Simulation summary

We ran r2SCAN+rVV10 on monoclinic VPtTe4 [P2/m] and found that its electrons per atom (filled shells, Pt 5d) is 8.9, its band centre from the Fermi level (filled shells, Pt 5d) is -3.92 eV, its electrons per atom (filled shells, V 3d) is 3.8, its band centre from the Fermi level (filled shells, V 3d) is -1.42 eV, its electrons per atom (filled shells, Te 5s) is 1.9 and its band centre from the Fermi level (filled shells, Te 5s) is -11.36 eV.

When monoclinic LiSbSiO5 [C2/c] is calculated with r²SCAN, the electron density of states mass is 0.47 m_e, the effective density of conduction states at 300 K is 8.1e+18 per cm³, the distance to the next conduction band is 3.06 eV, the hole mass is 2.5 m_e, the hole density of states mass is 4.5 m_e and the effective density of valence states at 300 K is 2.4e+20 per cm³.

When MgSiAsP [I212121] is calculated with r²SCAN, the mean electron effective mass is 0.36 m_e.

When monoclinic MoZr5 [C2/m] is calculated with r²SCAN, the volume is 21.8 Å³/atom.